{"formula": "Ba₃GaPu₂O₉", "sg": "P3, #143", "xc": "r²SCAN+U", "computed bandgap energy [eV]": 1.32}
{"formula": "Pr₃TiSb₅", "sg": "P6₃/mcm, #193", "xc": "hybrid DFT (HSE06)", "remark": "4f levels left out", "computed bandgap energy [eV]": 0.00}
{"formula": "Ca₆N₃HI₂", "sg": "P-3m1, #164", "xc": "hybrid DFT (HSE06)", "computed bandgap energy [eV]": 3.13}
{"formula": "KAgZnBr₄", "sg": "P2₁/m, #11", "xc": "hybrid DFT (HSE06)", "computed bandgap energy [eV]": 3.99}
{"formula": "SrScSi₄N₇", "sg": "P6₃mc, #186", "xc": "GW (G0W0@r²SCAN)", "computed bandgap energy [eV]": 4.98}
{"formula": "C7H6N2O2S", "sg": "Pna21", "xc": "hybrid DFT (HSE06)", "computed bandgap energy [eV]": 2.43}
{"formula": "MgMn₄Ta₄Nb₄O₂₄", "sg": "P1, #1", "xc": "r²SCAN+U", "computed bandgap energy [eV]": 0.77}
{"formula": "NdNiGa₂", "sg": "Cmmm, #65", "xc": "DFT (r2SCAN)", "remark": "4f levels left out", "computed bandgap energy [eV]": 0.00}